Calculated properties

(010) Mn3NiIr4 surface in Pmmm, no. 47, terminated by MnNiIr2 over Mn2Ir2 by r2SCAN → electron work function 4.82 eV
GeO in Pca21, (010) surface, ending in Ge over O, from the bulk band edges by HSE06 → ionization potential 5.38 eV
(107) Ba3Sr4O7 surface in Immm, no. 71, terminated by O over Ba3Sr4O5, from the bulk band edges by r2SCAN → CBM depth below vacuum 0.50 eV
(0001) Ba2InRuO6 surface in P-3m1, no. 164, terminated by half a layer of In over 3 O by r2SCAN → occupied surface-state energy referenced to the valence band top 0.11 eV, bulk CBM minus lowest unoccupied surface-state energy 0.82 eV, average surface stress (f_xx + f_yy)/2 (positive in tension) -0.1 N/m
(001) La3Y13O24 surface in C2, no. 5, terminated by La3YO6 over YO2, from the bulk band edges by HSE06 → CBM depth below vacuum -0.36 eV
Ca2PdO4 in Pbam, (110) surface, ending in Ca over O and O by r2SCAN → computed electronic band gap of the surface 0.48 eV
(110) Co7Ni surface in Fm-3m, no. 225, terminated by half a layer of Co over Co3Ni by r2SCAN → electron work function 4.59 eV
wurtzite-derived Mg2PN3, neutral magnesium vacancy (V(Mg)), Mg-rich by r2SCAN → defect formation energy (no ionic relaxation) 6.93 eV
HfZrO4 in Pc, no. 7, hafnium vacancy (V(Hf)), long-range-ordered alloy by HSE06 (remark: v_Hf can rearrange into a lower defect) → metastable E(-2/-3) - E_VBM 2.14 eV, metastable E_CBM - E(-2/-3) 3.44 eV, metastable E(-3/-4) - E_VBM 1.69 eV, metastable E_CBM - E(-3/-4) 3.89 eV
LaSn3S6 in P21/m, (10-1) surface, ending in 2 S over Sn by r²SCAN+rVV10 → electron work function 5.00 eV
(210) rock-salt CsF surface, terminated by CsF over CsF by r2SCAN → surface energy σ 0.23 J/m^2
C12H9InO6 in Pmc21, no. 26 by r²SCAN+rVV10 → cell volume per atom 9.5 Å^3/atom
PdSe2O5 in C2/c, no. 15, interstitial lithium (Li(i)) by r²SCAN+rVV10 with HSE06 band edges (remark: further charges may be stable) → unpaired electron count at charge +1 0.00, unpaired electron count at charge 0 1
LaRu2Ge2 in I4/mmm, (101) surface, ending in half a plane of La over Ru by r2SCAN → average surface stress (f_xx + f_yy)/2 (positive in tension) 0.7 N/m
(201) Ag2CuF4 surface in Cmmm, no. 65, terminated by F over Ag2CuF2, from the bulk band edges by HSE06 → CBM depth below vacuum 4.15 eV
MgPTe3 in C2/m, no. 12 by r²SCAN+rVV10 → single-layer electron affinity 4.28 eV, overall nucleus-to-nucleus thickness of the 2D sheet 3.68 Å, relaxation strain of the exfoliated layer 0.0 %, stacking period per layer in the parent crystal 7.28 Å, shortest interatomic distance between layers 4.25 Å
BaSiO3 in P212121, no. 19, oxygen vacancy (V(O)), 4a site at (0.24, 0.08, 0.9) by r²SCAN with HSE06 band edges (remark: further charges may be stable) → E(+2/0) - E_VBM 3.60 eV, E_CBM - E(+2/0) 2.78 eV, E(0/-1) - E_VBM 6.09 eV, E_CBM - E(0/-1) 0.29 eV
WMoSeS3 in P3m1, no. 156, sulfur vacancy (V(S)), 1b site (1/3, 2/3, 0.43) by r²SCAN+rVV10 with HSE06 band edges → E(0/-1) - E_VBM 0.79 eV, E_CBM - E(0/-1) 0.33 eV, E(-1/-2) - E_VBM 1.09 eV, E_CBM - E(-1/-2) 0.03 eV
(001) perovskite SmVO3 surface, terminated by 2 O over O by r²SCAN+U → O surface-atom displacement along the outward normal, referenced to the slab center -0.20 Å
CaCuAs in P63/mmc, no. 194, lanthanum-for-calcium substitution (La(Ca)), optimal growth conditions for forming the defect by r²SCAN with HSE06 band edges → formation energy at the VBM for charge state +1 0.74 eV
(001) Ca5Si2N6 surface in C2/m, no. 12, terminated by half a layer of Ca over Si, from the bulk band edges by r2SCAN (remark: The ionisation energy lies outside the usual range, so it may be wrong) → ionization potential 1.53 eV
alpha-Al2O3, oxygen divacancy (V(O)–V(O)) by r2SCAN (remark: v_O–v_O(-4) may not be converged; the host may rearrange around v_O–v_O(-4)) → metastable E(-3/-4) - E_VBM 7.38 eV
TiO2(B) in C2/m, no. 12, chlorine-for-oxygen substitution (Cl(O)), atomic position 4i: 0.13, 0, 0.5 by r²SCAN with HSE06 band edges (remark: further charges may be stable) → zero-phonon line (ZPL) for hole capture at q = 0 3.93 eV, lattice reorganization energy λ (h⁺ capture, initial q = 0) 0.56 eV, mean energy of the phonons coupled to hole capture by a centre of charge 0 90 meV, lower-bound Huang-Rhys factor for capture of a hole by the defect with charge 0 6.2, classical barrier for nonradiative hole capture in charge state 0 5.09 eV, PL band maximum ħω_max for radiative capture of a VBM hole in charge state 0 3.37 eV
(100) CuTi2O2(PO4)2 surface in P21/c, no. 14, terminated by half a layer of Cu over O by r2SCAN → Cu surface-atom displacement along the outward normal, referenced to the slab center -0.71 Å
(010) CaPbO3 surface in Pnma, no. 62, terminated by CaO over O and, on the other side, terminated by O over Pb by r2SCAN → average surface formation energy 1.06 J/m^2, occupied surface-state energy referenced to the valence band top 0.37 eV, bulk CBM minus lowest unoccupied surface-state energy 0.43 eV, mean surface stress (f_xx + f_yy)/2 (tension positive) 0.4 N/m
Ca4AsPO in I4mm, La on Ca's site, site 2a at 0 0 0.35, in the growth that favours it most by r²SCAN with HSE06 band edges → defect formation enthalpy with the Fermi energy at midgap -0.29 eV
Si, fluorine–tellurium complex (F(i)–Te(Si)) by HSE06 → pairing energy (> 0 is attractive) for Te(Si) (q = +2) + F(i) (q = -1) -> (Te(Si)-F(i)) (q = +1) 1.50 eV, pairing energy (> 0 is attractive) for Te(Si) (q = +1) + F(i) (q = -1) -> (Te(Si)-F(i)) (q = 0) 1.11 eV
(100) Ca2Mg5Si8O22F2 surface in C2/m, no. 12, terminated by 2 O over 5 O, 4 Si and 4 O by r2SCAN → O surface-atom displacement along the outward normal, referenced to the slab center -1.03 Å
Si2ON2 in Cmc21, no. 36, niobium-for-silicon substitution (Nb(Si)) by DD-RSH-CAM → luminescence band width at 300 K for capture of an electron by the defect with charge +1 0.79 eV
CsBF4 in Pnma, no. 62, silicon-for-boron substitution (Si(B)) by HSE06 → E(+1/0) - E_VBM 6.97 eV, E_CBM - E(+1/0) 3.07 eV, E(0/-1) - E_VBM 7.59 eV, E_CBM - E(0/-1) 2.45 eV
SeO2 in P212121, (010) surface, ending in Se over O by r²SCAN+rVV10 → average surface stress (f_xx + f_yy)/2 (positive in tension) -0.2 N/m
CuAu-I-type Ga2SbAs, antimony-on-arsenic antisite (Sb(As)), optimal growth conditions for forming the defect by r²SCAN+rVV10 with HSE06 band edges → formation energy at the VBM for charge state 0 -0.04 eV